Simulation summary

Task: estimate the DFT-r2SCAN result for NiIr₃ in Cmmm.
Answer: ε2 at 0.5 eV excluding the intraband (Drude) term 147, ε2 at 0.75 eV excluding the intraband (Drude) term 98, ε2 at 1 eV excluding the intraband (Drude) term 58, ε2 at 1.25 eV excluding the intraband (Drude) term 46, ε2 at 1.5 eV excluding the intraband (Drude) term 43 and ε2 at 2 eV excluding the intraband (Drude) term 30

Q: What does DFT-r2SCAN give for Ca₂MgRu₂ in Immm?
A: The ε2 at 0.5 eV excluding the intraband (Drude) term is 9.7, the ε2 at 0.75 eV excluding the intraband (Drude) term is 8.3, the ε2 at 1 eV excluding the intraband (Drude) term is 5.5, the ε2 at 1.25 eV excluding the intraband (Drude) term is 9.2, the ε2 at 1.5 eV excluding the intraband (Drude) term is 17 and the ε2 at 2 eV excluding the intraband (Drude) term is 25.

Q: What does r2SCAN+U give for MnPaGe₂O₈ in I-4m2?
A: The ε2 at 3 eV excluding the intraband (Drude) term is 0.24 and the ε2 at 5 eV excluding the intraband (Drude) term is 4.9.

Task: estimate the DFT-r2SCAN result for SrCrIn₅ in P4/mmm.
Answer: ε2 at 0.5 eV excluding the intraband (Drude) term 48, ε2 at 0.75 eV excluding the intraband (Drude) term 66, ε2 at 1 eV excluding the intraband (Drude) term 60, ε2 at 1.25 eV excluding the intraband (Drude) term 42, ε2 at 1.5 eV excluding the intraband (Drude) term 31 and ε2 at 2 eV excluding the intraband (Drude) term 21

Q: What does DFT-r2SCAN give for YbAuSi in Imm2?
A: The ε2 at 3 eV excluding the intraband (Drude) term is 15 and the ε2 at 5 eV excluding the intraband (Drude) term is 8.5.

Task: estimate the DFT-r2SCAN result for LaRhIr₂B₂ in Cmmm.
Answer: ε2 at 0.5 eV excluding the intraband (Drude) term 28, ε2 at 0.75 eV excluding the intraband (Drude) term 26, ε2 at 1 eV excluding the intraband (Drude) term 22, ε2 at 1.25 eV excluding the intraband (Drude) term 19, ε2 at 1.5 eV excluding the intraband (Drude) term 26 and ε2 at 2 eV excluding the intraband (Drude) term 21

Task: estimate the r2SCAN+rVV10 result for Bi₃As in Pmm2.
Answer: ε2 at 0.5 eV excluding the intraband (Drude) term 101, ε2 at 0.75 eV excluding the intraband (Drude) term 84, ε2 at 1 eV excluding the intraband (Drude) term 67, ε2 at 1.25 eV excluding the intraband (Drude) term 49, ε2 at 1.5 eV excluding the intraband (Drude) term 43 and ε2 at 2 eV excluding the intraband (Drude) term 41

Task: estimate the DFT-r2SCAN result for Sc₂ZrNiCu₂Ga₃ in Amm2.
Answer: ε2 at 0.5 eV excluding the intraband (Drude) term 37, ε2 at 0.75 eV excluding the intraband (Drude) term 31, ε2 at 1 eV excluding the intraband (Drude) term 22, ε2 at 1.25 eV excluding the intraband (Drude) term 25, ε2 at 1.5 eV excluding the intraband (Drude) term 29 and ε2 at 2 eV excluding the intraband (Drude) term 24

Q: What does DFT-r2SCAN give for Pd₂Ga₃ in P-3m1?
A: The ε2 at 0.5 eV excluding the intraband (Drude) term is 30, the ε2 at 0.75 eV excluding the intraband (Drude) term is 31, the ε2 at 1 eV excluding the intraband (Drude) term is 13, the ε2 at 1.25 eV excluding the intraband (Drude) term is 13, the ε2 at 1.5 eV excluding the intraband (Drude) term is 17 and the ε2 at 2 eV excluding the intraband (Drude) term is 24.

Q: What does DFT-r2SCAN give for Ca2ZnIn in P4/mmm?
A: The ε2 at 3 eV excluding the intraband (Drude) term is 7.0 and the ε2 at 5 eV excluding the intraband (Drude) term is 4.5.

Q: What does DFT-r2SCAN give for Ni₆In₂C in P4/mmm?
A: The ε2 at 0.5 eV excluding the intraband (Drude) term is 67, the ε2 at 0.75 eV excluding the intraband (Drude) term is 58, the ε2 at 1 eV excluding the intraband (Drude) term is 46, the ε2 at 1.25 eV excluding the intraband (Drude) term is 30, the ε2 at 1.5 eV excluding the intraband (Drude) term is 20 and the ε2 at 2 eV excluding the intraband (Drude) term is 13.

Task: estimate the DFT-r2SCAN result for SbP5 in P21/m.
Answer: ε2 at 3 eV excluding the intraband (Drude) term 20 and ε2 at 5 eV excluding the intraband (Drude) term 12